LDA run on HfTi2Te6 in P-31m, P-31m order with 33% unlike pairs (remark: doubtful: it includes the strain energy of another functional's geometry) finished: formation energy = -0.73 eV/atom
r²SCAN run on Ag2MnSb2Te6 in C2/m, No. 12 finished: formation energy = -0.17 eV/atom